Formula & Symmetry & Theory & Largest local spin magnetic moment μ_spin [Bohr magnetons] \\
\hline
orthorhombic CoNiB & Fmmm, orthorhombic & PBEsol & 0.584 \\